DFT results

* hexagonal ScBN2 (P-6m2, no. 187), lattice parameters set to AlBN2 values: rev-vdW-DF2 mean distance to the closest neighbouring atom 1.745 Å, average distance from the Sc site to its 3 nearest neighbors 1.831 Å
* cubic Li2O (Fm-3m, no. 225), at 8 GPa: HSE06@PBE calculated direct gap Eg,dir 7.767 eV
* Ba2TiSnO6 (Pmm2), at 6 GPa: PBE V/N 13.5 Å³ per atom
* L10 NiFe: r2SCAN density of states N(E) averaged over approximately EF ± 0.2 eV 0.552 states/eV per atom, average Fermi velocity 5.474 10⁵ m/s, spin polarization around the Fermi energy -52.66 %, largest single-site spin moment (m_max) 2.843 Bohr magnetons; vs lab value: Fe0.5Ni0.5 (alloy, Fm-3m): ordered moment = 2.6 μB (for Fe, neutron diffraction and magnetometry)